- Sc3Te4 [C2/m], (110) surface, 3.9 Å film: r2SCAN meta-GGA WF 4.0 eV